Calculated properties

Ag1 Al3 (P-6m2, No. 187)
functional: PBEsol
single-crystal elastic constant C13: 70.82 GPa
single-crystal elastic constant C33: 138.7 GPa
single-crystal elastic constant C44: 32.82 GPa
Poisson's ratio (Voigt–Reuss–Hill average): 0.329
vL (polycrystal): 5.403 km s⁻¹
transverse wave speed cT in a polycrystalline solid: 2.731 km s⁻¹